BeCu/Ge (001) interface | DFT-r2SCAN | interfacial energy: 1.27 J/m²
PdCu3/c-BN (110) interface | DFT-r2SCAN | interfacial energy: 3.66 J/m²
CuSe2 on diamond(110) | DFT-r2SCAN | interfacial energy: 4.13 J/m²
IrSn2/AlSb (110) interface | DFT-r2SCAN | interfacial energy: 0.54 J/m²
Co2Si on Si(111), with segregated Cl | DFT-r2SCAN | interfacial energy: 0.17 J/m²
Au on H-terminated diamond(111) | DFT-r2SCAN | interfacial energy: -0.14 J/m²
V3B2 on 4H-SiC(0001) | DFT-r2SCAN | interfacial energy: 2.70 J/m²
Pt2Ga3/Si (001) interface | DFT-r2SCAN | interfacial energy: 0.57 J/m²